DFT results

| compound | space group | functional | remark | result |
|---|---|---|---|---|
| LiSm3SiS7 | P63 | r2SCAN+rVV10 | - | maximum thickness-mode coupling k_t² for longitudinal bulk acoustic waves 7.8 %; maximum longitudinal piezoelectric strain coefficient 20.8 pC/N; maximum longitudinal piezoelectric stress coefficient 1.24 C m⁻²; max. clamped-film piezoelectric constant e31,f 1.10 C m⁻²; piezoelectric voltage coefficient g33 along the direction of its maximum 105.1 mV m/N; max. harvester FoM e31,f²/ε 6.8 GPa |
| CsPb2ClF4 | No. 99 | r2SCAN+rVV10 | - | maximum thickness-mode coupling k_t² for longitudinal bulk acoustic waves 7.1 %; maximum longitudinal piezoelectric strain coefficient 33.8 pC/N; maximum longitudinal piezoelectric stress coefficient 0.78 C m⁻²; piezoelectric voltage coefficient g33 along the direction of its maximum 184.6 mV m/N; hydrostatic piezoelectric charge coefficient 4.7 pC/N; maximum shear piezoelectric coefficient 85.4 pC/N |
| LiH2PO4 | No. 33 | DFT (r2SCAN) | - | maximum thickness-mode coupling k_t² for longitudinal bulk acoustic waves 2.5 %; maximum longitudinal piezoelectric strain coefficient 4.3 pC/N; maximum longitudinal piezoelectric stress coefficient 0.27 C m⁻²; max. clamped-film piezoelectric constant e31,f 0.09 C m⁻²; piezoelectric voltage coefficient g33 along the direction of its maximum 95.0 mV m/N; max. harvester FoM e31,f²/ε 0.2 GPa |
| Li2MgBr4 | No. 121 | r2SCAN+rVV10 | - | maximum thickness-mode coupling k_t² for longitudinal bulk acoustic waves 3.6 %; maximum longitudinal piezoelectric strain coefficient 10.3 pC/N; maximum longitudinal piezoelectric stress coefficient 0.20 C m⁻²; max. clamped-film piezoelectric constant e31,f 0.20 C m⁻²; piezoelectric voltage coefficient g33 along the direction of its maximum 244.7 mV m/N; max. harvester FoM e31,f²/ε 0.9 GPa |
| Na2MgSnS4 | No. 121 | DFT (r2SCAN) | - | maximum thickness-mode coupling k_t² for longitudinal bulk acoustic waves 3.3 %; maximum longitudinal piezoelectric strain coefficient 19.7 pC/N; maximum longitudinal piezoelectric stress coefficient 0.32 C m⁻²; piezoelectric voltage coefficient g33 along the direction of its maximum 310.0 mV m/N; hydrostatic piezoelectric charge coefficient 0.0 pC/N; maximum shear piezoelectric coefficient 47.9 pC/N |
| Li2BeCl4 | No. 121 | DFT (r2SCAN) | - | maximum thickness-mode coupling k_t² for longitudinal bulk acoustic waves 1.6 %; maximum longitudinal piezoelectric strain coefficient 7.1 pC/N; maximum longitudinal piezoelectric stress coefficient 0.15 C m⁻²; max. clamped-film piezoelectric constant e31,f 0.16 C m⁻²; piezoelectric voltage coefficient g33 along the direction of its maximum 174.0 mV m/N; max. harvester FoM e31,f²/ε 0.6 GPa |
| C2HN3 | No. 36 | DFT (r2SCAN) | - | maximum thickness-mode coupling k_t² for longitudinal bulk acoustic waves 4.6 %; maximum longitudinal piezoelectric strain coefficient 2.4 pC/N; maximum longitudinal piezoelectric stress coefficient 1.54 C m⁻²; piezoelectric voltage coefficient g33 along the direction of its maximum 31.0 mV m/N; hydrostatic piezoelectric charge coefficient 2.1 pC/N; maximum shear piezoelectric coefficient 4.4 pC/N |
| Cs2AsCl5 | No. 107 | r2SCAN+rVV10 | - | maximum thickness-mode coupling k_t² for longitudinal bulk acoustic waves 0.3 %; maximum longitudinal piezoelectric strain coefficient 3.5 pC/N; maximum longitudinal piezoelectric stress coefficient 0.07 C m⁻²; max. clamped-film piezoelectric constant e31,f 0.08 C m⁻²; piezoelectric voltage coefficient g33 along the direction of its maximum 63.0 mV m/N; max. harvester FoM e31,f²/ε 0.1 GPa |
| RbTaOCl4 | No. 31 | r2SCAN+rVV10 | - | maximum thickness-mode coupling k_t² for longitudinal bulk acoustic waves 44.5 %; maximum longitudinal piezoelectric strain coefficient 31.2 pC/N; maximum longitudinal piezoelectric stress coefficient 2.44 C m⁻²; max. clamped-film piezoelectric constant e31,f 0.69 C m⁻²; piezoelectric voltage coefficient g33 along the direction of its maximum 193.5 mV m/N; max. harvester FoM e31,f²/ε 6.4 GPa |
| ZrTiO4 | No. 29 | DFT (r2SCAN) | - | maximum thickness-mode coupling k_t² for longitudinal bulk acoustic waves 0.6 %; maximum longitudinal piezoelectric strain coefficient 6.3 pC/N; maximum longitudinal piezoelectric stress coefficient 0.97 C m⁻²; max. clamped-film piezoelectric constant e31,f 1.77 C m⁻²; piezoelectric voltage coefficient g33 along the direction of its maximum 15.4 mV m/N; max. harvester FoM e31,f²/ε 7.8 GPa |
| Na2BeCl4 | No. 31 | DFT (r2SCAN) | relaxed again to an a axis 11% shorter than its try's | maximum thickness-mode coupling k_t² for longitudinal bulk acoustic waves 2.1 %; maximum longitudinal piezoelectric strain coefficient 8.7 pC/N; maximum longitudinal piezoelectric stress coefficient 0.20 C m⁻²; max. clamped-film piezoelectric constant e31,f 0.16 C m⁻²; piezoelectric voltage coefficient g33 along the direction of its maximum 171.0 mV m/N; max. harvester FoM e31,f²/ε 0.5 GPa |
| Mg2SeS | No. 115 | DFT (r2SCAN) | - | maximum thickness-mode coupling k_t² for longitudinal bulk acoustic waves 1.7 %; maximum longitudinal piezoelectric strain coefficient 5.3 pC/N; maximum longitudinal piezoelectric stress coefficient 0.30 C m⁻²; max. clamped-film piezoelectric constant e31,f 0.27 C m⁻²; piezoelectric voltage coefficient g33 along the direction of its maximum 88.0 mV m/N; max. harvester FoM e31,f²/ε 1.2 GPa |
| rhombohedral CsGeCl3 | No. 160 | r2SCAN+rVV10 | - | maximum thickness-mode coupling k_t² for longitudinal bulk acoustic waves 9.8 %; maximum longitudinal piezoelectric strain coefficient 13.5 pC/N; maximum longitudinal piezoelectric stress coefficient 0.51 C m⁻²; max. clamped-film piezoelectric constant e31,f 0.14 C m⁻²; piezoelectric voltage coefficient g33 along the direction of its maximum 139.3 mV m/N; max. harvester FoM e31,f²/ε 0.2 GPa |
| BaSrMg2S4 | No. 8 | r2SCAN+rVV10 | - | maximum thickness-mode coupling k_t² for longitudinal bulk acoustic waves 1.3 %; maximum longitudinal piezoelectric strain coefficient 20.8 pC/N; maximum longitudinal piezoelectric stress coefficient 0.29 C m⁻²; max. clamped-film piezoelectric constant e31,f 0.67 C m⁻²; piezoelectric voltage coefficient g33 along the direction of its maximum 179.3 mV m/N; max. harvester FoM e31,f²/ε 3.4 GPa |
| Zr3GeO7 | R3m | DFT (r2SCAN) | - | maximum thickness-mode coupling k_t² for longitudinal bulk acoustic waves 5.2 %; maximum longitudinal piezoelectric strain coefficient 10.0 pC/N; maximum longitudinal piezoelectric stress coefficient 1.79 C m⁻²; max. clamped-film piezoelectric constant e31,f 1.89 C m⁻²; piezoelectric voltage coefficient g33 along the direction of its maximum 47.0 mV m/N; max. harvester FoM e31,f²/ε 17.8 GPa |
| LiAlSiS4 | No. 82 | DFT (r2SCAN) | - | maximum thickness-mode coupling k_t² for longitudinal bulk acoustic waves 0.7 %; maximum longitudinal piezoelectric strain coefficient 3.9 pC/N; maximum longitudinal piezoelectric stress coefficient 0.18 C m⁻²; piezoelectric voltage coefficient g33 along the direction of its maximum 65.0 mV m/N; hydrostatic piezoelectric charge coefficient 0.0 pC/N; maximum shear piezoelectric coefficient 14.1 pC/N |
| K2BaBr4 | No. 122 | r2SCAN+rVV10 | - | maximum thickness-mode coupling k_t² for longitudinal bulk acoustic waves 0.2 %; maximum longitudinal piezoelectric strain coefficient 4.4 pC/N; maximum longitudinal piezoelectric stress coefficient 0.07 C m⁻²; max. clamped-film piezoelectric constant e31,f 0.09 C m⁻²; piezoelectric voltage coefficient g33 along the direction of its maximum 69.7 mV m/N; max. harvester FoM e31,f²/ε 0.1 GPa |
| NaLi2Br3 | No. 9 | DFT (r2SCAN) | - | maximum thickness-mode coupling k_t² for longitudinal bulk acoustic waves 15.7 %; maximum longitudinal piezoelectric strain coefficient 38.1 pC/N; maximum longitudinal piezoelectric stress coefficient 0.49 C m⁻²; piezoelectric voltage coefficient g33 along the direction of its maximum 510.4 mV m/N; hydrostatic piezoelectric charge coefficient 6.8 pC/N; maximum shear piezoelectric coefficient 47.6 pC/N |
| K2HgTiO4 | No. 38 | DFT (r2SCAN) | - | maximum thickness-mode coupling k_t² for longitudinal bulk acoustic waves 46.1 %; maximum longitudinal piezoelectric stress coefficient 2.02 C m⁻²; hydrostatic piezoelectric charge coefficient 23.0 pC/N; minimum principal strain per unit electric field along the polar axis -4.3 pC/N; highest piezoelectric coupling k² for thickness-shear vibration 96.5 % |
| NaBaRhH6 | No. 216 | DFT (r2SCAN) | - | maximum thickness-mode coupling k_t² for longitudinal bulk acoustic waves 7.1 %; maximum longitudinal piezoelectric strain coefficient 22.9 pC/N; maximum longitudinal piezoelectric stress coefficient 0.58 C m⁻²; piezoelectric voltage coefficient g33 along the direction of its maximum 219.0 mV m/N; hydrostatic piezoelectric charge coefficient 0.0 pC/N; maximum shear piezoelectric coefficient 39.6 pC/N |
| Li3VO4 | No. 215 | DFT (r2SCAN) | - | maximum thickness-mode coupling k_t² for longitudinal bulk acoustic waves 2.0 %; maximum longitudinal piezoelectric strain coefficient 3.9 pC/N; maximum longitudinal piezoelectric stress coefficient 0.40 C m⁻²; max. clamped-film piezoelectric constant e31,f 0.35 C m⁻²; piezoelectric voltage coefficient g33 along the direction of its maximum 65.6 mV m/N; max. harvester FoM e31,f²/ε 2.1 GPa |
| Na2LiNb3O9 | P3c1 | DFT (r2SCAN) | - | maximum thickness-mode coupling k_t² for longitudinal bulk acoustic waves 38.7 %; maximum longitudinal piezoelectric strain coefficient 80.8 pC/N; maximum longitudinal piezoelectric stress coefficient 5.56 C m⁻²; max. clamped-film piezoelectric constant e31,f 6.26 C m⁻²; piezoelectric voltage coefficient g33 along the direction of its maximum 95.9 mV m/N; max. harvester FoM e31,f²/ε 58.6 GPa |
| Zn3PI3 | Pm | r2SCAN+rVV10 | - | maximum thickness-mode coupling k_t² for longitudinal bulk acoustic waves 2.5 %; maximum longitudinal piezoelectric strain coefficient 6.9 pC/N; maximum longitudinal piezoelectric stress coefficient 0.31 C m⁻²; piezoelectric voltage coefficient g33 along the direction of its maximum 85.5 mV m/N; hydrostatic piezoelectric charge coefficient 4.7 pC/N; maximum shear piezoelectric coefficient 8.7 pC/N |
| K2NbO3(OH) | No. 8 | DFT (r2SCAN) | - | maximum thickness-mode coupling k_t² for longitudinal bulk acoustic waves 51.6 %; maximum longitudinal piezoelectric stress coefficient 7.28 C m⁻²; highest piezoelectric coupling k² for thickness-shear vibration 98.1 % |
| β-Ag2CdI4 | No. 121 | r2SCAN+rVV10 | - | maximum thickness-mode coupling k_t² for longitudinal bulk acoustic waves 3.8 %; maximum longitudinal piezoelectric strain coefficient 16.5 pC/N; maximum longitudinal piezoelectric stress coefficient 0.25 C m⁻²; max. clamped-film piezoelectric constant e31,f 0.25 C m⁻²; piezoelectric voltage coefficient g33 along the direction of its maximum 261.8 mV m/N; max. harvester FoM e31,f²/ε 1.0 GPa |
| NaLiI2 | Pna21 | r2SCAN+rVV10 | - | maximum thickness-mode coupling k_t² for longitudinal bulk acoustic waves 14.9 %; maximum longitudinal piezoelectric stress coefficient 0.34 C m⁻²; max. clamped-film piezoelectric constant e31,f 0.45 C m⁻²; max. harvester FoM e31,f²/ε 4.1 GPa; highest piezoelectric coupling k² for thickness-shear vibration 37.5 % |
| NaGaS2 | No. 122 | DFT (r2SCAN) | - | maximum thickness-mode coupling k_t² for longitudinal bulk acoustic waves 5.5 %; maximum longitudinal piezoelectric stress coefficient 0.51 C m⁻²; max. clamped-film piezoelectric constant e31,f 1.23 C m⁻²; max. harvester FoM e31,f²/ε 17.0 GPa; hydrostatic piezoelectric charge coefficient 0.0 pC/N; highest piezoelectric coupling k² for thickness-shear vibration 28.7 % |
| TiGeO4 | No. 119 | DFT (r2SCAN) | - | maximum thickness-mode coupling k_t² for longitudinal bulk acoustic waves 0.3 %; maximum longitudinal piezoelectric strain coefficient 2.0 pC/N; maximum longitudinal piezoelectric stress coefficient 0.38 C m⁻²; max. clamped-film piezoelectric constant e31,f 0.68 C m⁻²; piezoelectric voltage coefficient g33 along the direction of its maximum 13.5 mV m/N; max. harvester FoM e31,f²/ε 4.1 GPa |
| CaNbO3(OH) | Pca21 | DFT (r2SCAN) | - | maximum thickness-mode coupling k_t² for longitudinal bulk acoustic waves 12.9 %; maximum longitudinal piezoelectric strain coefficient 16.9 pC/N; maximum longitudinal piezoelectric stress coefficient 1.83 C m⁻²; max. clamped-film piezoelectric constant e31,f 1.11 C m⁻²; piezoelectric voltage coefficient g33 along the direction of its maximum 93.0 mV m/N; max. harvester FoM e31,f²/ε 7.2 GPa |
| LaBO3 | R3m | DFT (r2SCAN) | - | maximum thickness-mode coupling k_t² for longitudinal bulk acoustic waves 21.6 %; maximum longitudinal piezoelectric strain coefficient 18.1 pC/N; maximum longitudinal piezoelectric stress coefficient 1.84 C m⁻²; piezoelectric voltage coefficient g33 along the direction of its maximum 122.4 mV m/N; hydrostatic piezoelectric charge coefficient 19.4 pC/N; maximum shear piezoelectric coefficient 32.7 pC/N |
| RbKI2O4F4 | No. 4 | r2SCAN+rVV10 | - | maximum thickness-mode coupling k_t² for longitudinal bulk acoustic waves 11.8 %; maximum longitudinal piezoelectric strain coefficient 19.3 pC/N; maximum longitudinal piezoelectric stress coefficient 0.57 C m⁻²; max. clamped-film piezoelectric constant e31,f 0.35 C m⁻²; piezoelectric voltage coefficient g33 along the direction of its maximum 274.4 mV m/N; max. harvester FoM e31,f²/ε 1.9 GPa |
| K2GeF6 | P63mc | DFT (r2SCAN) | - | maximum thickness-mode coupling k_t² for longitudinal bulk acoustic waves 0.6 %; maximum longitudinal piezoelectric strain coefficient 1.9 pC/N; maximum longitudinal piezoelectric stress coefficient 0.12 C m⁻²; max. clamped-film piezoelectric constant e31,f 0.07 C m⁻²; piezoelectric voltage coefficient g33 along the direction of its maximum 35.5 mV m/N; max. harvester FoM e31,f²/ε 0.1 GPa |